Compound & Space group & Theory & Result \\
\hline
La2HfRh4Ge3 & P-4m2, No. 115 & DFT (r2SCAN) & K0 137 GPa \\
TlNpTiCl6 & P-31c & r2SCAN+U & net magnetization 0.00 Bohr magnetons per atom \\
Hf5Rh4Zn & P4/mmm, No. 123 & DFT (r2SCAN) & mean atoms-in-molecules (AIM) charge on Hf 1.52 e; mean atoms-in-molecules (AIM) charge on Rh -1.64 e; mean atoms-in-molecules (AIM) charge on Zn -1.04 e \\
(PCl4)(Cl3) & P-421m, No. 113 & r2SCAN+rVV10 shifted to the HSE06 gap & long-wavelength index of refraction 1.87; high-frequency dielectric constant ε∞ 3.49; refractive index at 589 nm 1.94; static electronic birefringence 0.140; birefringence at a wavelength of 589 nm 0.167; V-number 16 \\